Computed values

Crystal	System	Theory	Remark	Energy relative to the separated atoms at R = 2.8 Å [eV]	Energy relative to the separated atoms at R = 3 Å [eV]	Energy relative to the separated atoms at R = 3.25 Å [eV]	Energy relative to the separated atoms at R = 3.5 Å [eV]	Energy relative to the separated atoms at R = 3.75 Å [eV]	Energy relative to the separated atoms at R = 4 Å [eV]
isolated Rb⁰–Ba⁰ atom pair	lowest-energy electronic solution found, vs. two non-interacting atoms	scalar-relativistic MP2	not checked against measurements	2.071	1.575	1.093	0.655	0.353	0.175